DFT results

We ran DD-r2SCAN on substitutional W on the Hf site neighboring a missing O atom in HfZrO₄ (HZO) in Pc, monoclinic (ordered alloy, ground-state structure in each charge state) (remark: the spin is unsure; not checked against measurements) and found that its minimum principal component of the elastic dipole tensor, charge state +2, Fermi level at the valence band maximum (positive for expansion) is -13.3 eV, its intermediate principal value of the force dipole tensor (elastic dipole, positive for dilation of the crystal) in the +2 charge state, EF at the valence band top is -9.7 eV and its highest elastic dipole principal value for the defect with charge +2, Fermi level at the top of the valence band (expansion positive) is 0.5 eV.
When Bi on a lattice site neighboring Se on a lattice site in silicon-I (ground-state structure at each charge state q) is calculated with DD-r2SCAN, the minimum principal component of the elastic dipole tensor, charge state +1, Fermi level at the valence band maximum (positive for expansion) is 8.2 eV, the intermediate principal value of the force dipole tensor (elastic dipole, positive for dilation of the crystal) in the +1 charge state, EF at the valence band top is 8.2 eV and the highest elastic dipole principal value for the defect with charge +1, Fermi level at the top of the valence band (expansion positive) is 18.4 eV.